Relaxed structures from a DFT study of the reaction RhF6* → RhF5* + F* on Rh(111) precovered with 9.9 O per nm²

They can include metastable forms and reference structures, such as a clean host or a free molecule. Learned potentials proposed many of the starting structures, and made any amorphous part.

A slab (O10Rh64), relaxed in rev-vdW-DF2 with the first 32 atoms held:
74
Lattice="10.7803 0 0 -5.3901 9.336 0 0 0 25" pbc="T T F"
Rh 0 1.556 6
Rh 2.695 1.556 6
Rh 5.39 1.556 6
Rh 8.085 1.556 6
Rh -1.347 3.89 6
Rh 1.347 3.89 6
Rh 4.043 3.89 6
Rh 6.738 3.89 6
Rh -2.695 6.224 6
Rh 0 6.224 6
Rh 2.695 6.224 6
Rh 5.39 6.224 6
Rh -4.043 8.558 6
Rh -1.348 8.558 6
Rh 1.348 8.558 6
Rh 4.043 8.558 6
Rh 1.347 0.778 8.2
Rh 4.043 0.778 8.2
Rh 6.738 0.778 8.2
Rh 9.433 0.778 8.2
Rh 0 3.112 8.2
Rh 2.695 3.112 8.2
Rh 5.39 3.112 8.2
Rh 8.085 3.112 8.2
Rh -1.347 5.446 8.2
Rh 1.347 5.446 8.2
Rh 4.043 5.446 8.2
Rh 6.738 5.446 8.2
Rh -2.695 7.78 8.2
Rh 0 7.78 8.2
Rh 2.695 7.78 8.2
Rh 5.39 7.78 8.2
Rh 9.425 2.33 10.349
Rh -0.002 4.68 10.348
Rh 1.35 2.326 10.352
Rh 4.045 2.343 10.368
Rh 6.743 2.329 10.387
Rh 2.712 4.677 10.372
Rh 5.391 4.678 10.361
Rh 8.074 4.669 10.375
Rh -1.354 7 10.37
Rh 1.36 7.003 10.375
Rh 4.054 7.011 10.397
Rh 6.728 6.998 10.366
Rh -2.7 9.327 10.377
Rh 0.001 9.334 10.379
Rh 2.696 9.328 10.38
Rh 5.395 9.325 10.381
Rh -1.312 3.921 12.513
Rh 1.299 3.873 12.501
Rh 0.038 1.638 12.55
Rh 2.586 1.607 12.565
Rh 8.137 1.647 12.624
Rh 3.973 3.885 12.632
Rh 6.787 3.877 12.638
Rh 0 6.132 12.557
Rh -2.665 6.181 12.64
Rh 2.656 6.172 12.629
Rh 5.355 1.577 12.681
Rh -1.368 8.547 12.706
Rh 1.346 8.538 12.722
Rh -4.047 8.597 12.656
Rh 4.064 8.619 12.794
Rh 5.379 6.198 12.895
O 6.786 0.848 13.831
O 3.876 0.875 13.825
O 5.373 3.148 13.829
O -0.016 7.588 13.84
O -2.71 7.746 13.85
O 9.55 1.005 13.882
O 3.871 5.346 13.924
O 6.887 5.346 13.916
O 2.669 7.706 13.873
O 5.453 7.875 13.94
